Computed values

gas-phase dissociation Sn(CH2SiMe3)Cl3⁺ → SnCl3⁺ + CH2SiMe3 / ωB97M-V//ωB97X-D3(BJ) (remark: not checked against measurements; the ion is at best metastable) / dissociation energy D_0 2.14 eV
the reaction Al(N(CH3)2)(acac)* → Al(N(CH3)2)* + acac* on Al/Ir-terminated IrAl(110), acac: acetylacetonate / harmonic transition-state theory on optB88-vdW//rev-vdW-DF2 (remark: the same calculation in rev-vdW-DF2 missed its lab check on barriers; the saddle has no imaginary mode on a rigid slab; the surface itself rearranges; a much lower path may exist; DFT didn't follow the whole path) / log10 of the forward rate constant in s⁻¹ at 200 °C -5.8 / log10 of the forward rate constant in s⁻¹ at 300 °C -2.7 / log10 of the forward rate constant in s⁻¹ at 400 °C -0.6 / 300 °C reverse rate constant per site at unit coverages, log10(k/s⁻¹) 8.5
bare Rh(111), surface Rh atom (bonded to 9 Rh, and to N of the adsorbate; 0.1 Å above the adsorbate-free surface's top heavy atom; one of 3 alike) beside intact adsorbed NO, coverage 1.01 per nm² / r2SCAN ΔSCF on r2SCAN+rVV10 geometries / Rh 3d5/2 core-electron binding energy (CEBE) from EF on a scale anchored to one measured line 307.00 eV / Rh 3d5/2 relative binding energy (substrate line set to zero) -0.22 eV / initial-state contribution to the Rh 3d5/2 core-level shift relative to the substrate peak -0.36 eV / final-state contribution to the Rh 3d5/2 core-level shift relative to the substrate peak 0.14 eV
Ru(dmbd) adsorbed on Al-terminated RuAl(100), dmbd: 2,3-dimethylbutadiene / r2SCAN+rVV10//rev-vdW-DF2 (remark: the same calculation in rev-vdW-DF2 missed its lab check) / formation energy with Ru(s), CH4(g) and H2(g) as reference states 5.35 eV
bare TiN(100), MoO2Cl2 adsorbed on a full inhibitor layer of 1-hexyne (bound by BuCCH → C6H9* + ½ H2; 5.6 per nm²), less one molecule per cell,, 1.78 nm² cell / transition-state theory on rev-vdW-DF2//r2SCAN+rVV10 (remark: not checked against measurements; it binds more strongly between the inhibitors; with estimated vibrations) / log10(k_des/s⁻¹) for molecular desorption at 250 °C 12.5
gas-phase reaction RhCl(CO)2 + H2 → RhH(CO)2 + HCl / CCSD(T)//PBE0-D3(BJ) (remark: not checked against measurements; the saddle lies below the separated products; a lower saddle may have been missed; oxidative addition wasn't searched) / one-step barrier height in enthalpy at 298 K with respect to the free reactants 28.8 kJ mol⁻¹
non-crystalline Ga-Zn oxide of metal composition Ga:Zn = 5:1, Ga atom (neighbours O at 1.82, 1.85 and 1.86 Å; H at 1.67 Å; nearest metal Ga at 3.07 Å; 1.67 Å from the defect) at an O vacancy holding one H (charge 0; as H on metal; the missing O was bonded to 3 Ga; nearest metals Ga at 1.8 Å, Ga at 1.9 Å, Ga at 2.8 Å, Ga at 2.9 Å and Zn at 3.4 Å) / LAK on r2SCAN geometries (remark: a learned potential made the glass; the structure isn't a minimum in HSE06; this form is never the stable one in HSE06) / atomic s spin population ρs in the PAW sphere 0.020 electrons / p spin population ρp inside the atom's PAW sphere 0.034 electrons / d-projected spin population within the atomic PAW sphere 0.004 electrons
Ni(CH2CHCH2)(a) → Ni(a) + CH2CHCH2(a) on the NiSi2(111) surface terminated by Si / harmonic transition-state theory on RPBE//rev-vdW-DF2 (remark: the saddle is mainly another motion than the bond's breaking) / log10 of the forward rate constant in s⁻¹ at 200 °C 4.0 / log10 of the forward rate constant in s⁻¹ at 300 °C 5.5 / log10 of the forward rate constant in s⁻¹ at 400 °C 6.5 / 300 °C reverse rate constant per site at unit coverages, log10(k/s⁻¹) 9.0
amorphous In-Ga-Zn-O (In:Ga:Zn = 2:3:1), Zn atom (bonded to 4 O; 3.82 Å from the defect) at an O vacancy (charge +2; the missing O was bonded to 1 In and 2 Ga; nearest metals Ga at 2.2 Å, In at 2.3 Å, Ga at 2.4 Å, Ga at 3.4 Å and Zn at 3.5 Å) / r²SCAN (remark: such values missed their lab check; a learned potential made the glass) / zinc-67 quadrupolar coupling C_Q 12.9 MHz / η (EFG) 0.29
Pt + Pb system (two neutral atoms in free space), lowest electronic state obtained, classical binary collision, repulsive part of the potential only, energy in the centre-of-mass frame / scalar-relativistic ωB97M-V (remark: not checked against measurements) / transport cross-section σtr at E = 100 eV 6.12 Å² / transport cross-section σtr at E = 300 eV 4.09 Å² / transport cross-section σtr at E = 1000 eV 2.41 Å² / transport cross-section σtr at E = 3000 eV 1.39 Å²
clean Mo(110) surface, reaction MoO2Cl2 → MoO2Cl2* (between the inhibitors) at a full inhibitor layer of hexafluoroacetylacetone (enol) (bound by Hhfac → C5HO2F6* + ½ H2; 2.6 per nm²), 1.54 nm² surface unit cell / optB88-vdW//r2SCAN+rVV10 (remark: not checked against measurements; the inhibitors move aside, over an unknown barrier) / ΔEr for forming the adsorbed products from the non-interacting reactants -1.81 eV
SiH2CH3–MoSi2(110) adsorption system (tetragonal substrate, molybdenum/silicon surface termination) / rev-vdW-DF2 (remark: this method missed its lab check) / formation energy (gas-phase references: CH4, SiH4, H2) -0.86 eV
O vacancy in a stack of amorphous Al2O3 sandwiched between W(110) electrodes, with an excess of 6.2 O per nm², in a-Al2O3, 5.4 Å from the outermost atomic plane of the electrode at interface 1, coordinated by 4 Al, 8.8×10¹³ cm⁻² / LAK (remark: one site in one model; unstable Bader basins) / change in the electrode's Bader electron count caused by the defect 0.98
non-crystalline InGaZnO4, Zn atom (bonded to 6 O; 3.92 Å from the defect) at an O vacancy holding two H (charge 0; as two H on metals; the missing O was bonded to 3 In and 1 Ga; nearest metals Ga at 1.7 Å, In at 2.1 Å, In at 2.3 Å, In at 2.6 Å and Zn at 3.4 Å) / r²SCAN (remark: such values missed their lab check; a learned potential made the glass) / zinc-67 quadrupolar coupling C_Q 17.2 MHz / η (EFG) 0.33
clean Ta(110) surface, surface Ta atom (bonded to 10 Ta, and to O of the adsorbate; level with the adsorbate-free surface's top heavy atom; one of 3 alike) beside reacted acetic acid (split into C2H3O (on Ta) and OH (on Ta)), coverage = 0.81/nm2 / r2SCAN+rVV10 (remark: other products may be lower) / minimum bond distance r_min(Ta–Ta) 2.77 Å / longest Ta–Ta bond 3.40 Å / d(Ta–O_ads) 2.20 Å
hydroxylated α-cristobalite SiO2(101) (4.9 single silanols/nm²) after adsorption of 1.2 HCl/nm², surface unit cell of 1.63 nm² / r2SCAN+rVV10 (remark: from a provisional projection) / bond-averaged Cl-Si ICOHP for added Cl atoms with Si coordination number 1 -8.01 eV / ICOBI-derived mean bond order of Cl–Si bonds formed by added Cl having 1 Si in the first coordination shell 0.88